First-principles data

optB88-vdW run on ordered ZrS0.5Se0.75Te0.75 (#156) (remark: doubtful: it includes the strain energy of another functional's geometry) finished: formation energy = -1.17 eV per atom
r²SCAN run on MnGa4 (#229) (remark: doubtful: it includes the strain energy of another functional's geometry) finished: formation energy = -0.15 eV per atom
GGA-PBE run on Al3NPAs (#156) finished: formation energy = -0.49 eV per atom
GGA-PBE run on Sn2CGe (P3m1) finished: formation energy = 0.64 eV per atom
LDA run on ordered Ga0.5Al0.5BN2 (#25) finished: formation energy = -0.93 eV per atom
PET-OMAD-S (machine-learned potential) run on Mg3Cu3Bi4 (#215) finished: formation energy = 0.14 eV per atom
r²SCAN run on Ti5Al2C3 MAX phase (remark: doubtful: it includes the strain energy of another functional's geometry) finished: formation energy = -0.88 eV per atom
r²SCAN run on W3Ta4 (R-3m) finished: formation energy = 0.33 eV per atom
GGA-PBE run on AlCu (#166) finished: formation energy = -0.12 eV per atom; vs experiment: AlCu (C2/m): formation enthalpy -9.5 kcal/mol, or -0.206 eV/atom (298 K)
GGA-PBE run on ordered Sn0.75Si0.25O2 (#65), Pmmm chemical order, 50% hetero-pairs finished: formation energy = -1.81 eV per atom
LDA run on ordered Al0.75In0.25N (#221) finished: formation energy = -0.94 eV per atom
LDA run on tetragonal PbTiO3 (P4mm) (remark: doubtful: it includes the strain energy of another functional's geometry) finished: formation energy = -2.61 eV per atom; vs experiment: formation enthalpy -2.4847 eV/atom (macedonite, 298.15 K)
SevenNet-0 (machine-learned potential) run on ordered Sc0.6In0.4N (#139) finished: formation energy = -1.07 eV per atom
MACE-MPA-0 (machine-learned potential) run on SrPbHf2O6 (#107) finished: formation energy = -3.13 eV per atom
PBE+D3(BJ) run on TaMo3S8 (#187) finished: formation energy = -1.05 eV per atom
GGA-PBEsol run on Cr5B2Si (#140) finished: formation energy = -0.43 eV per atom
PET-OMat-S (machine-learned potential) run on Hg2SSe (P3m1) finished: formation energy = -0.15 eV per atom
LAK run on CuZn4O5 (#119) (remark: doubtful: it includes the strain energy of another functional's geometry) finished: formation energy = -1.56 eV per atom
optB88-vdW run on GeHf2O6 (#21) (remark: doubtful: it includes the strain energy of another functional's geometry) finished: formation energy = -2.87 eV per atom
MACE-MPA-0 (machine-learned potential) run on Au2MgGeS4 (#121) finished: formation energy = -0.38 eV per atom
LDA run on MgSnO2 (P4mm) (remark: doubtful: it includes the strain energy of another functional's geometry) finished: formation energy = -1.86 eV per atom
GGA-PBE run on Ti3InN4 (#221) finished: formation energy = -0.95 eV per atom
optB88-vdW run on ZnAl2SiO6 (#164) (remark: doubtful: it includes the strain energy of another functional's geometry) finished: formation energy = -2.67 eV per atom
GGA-PBEsol run on CoPt2Ni (Cmmm) (remark: not the ground state) finished: formation energy = -0.06 eV per atom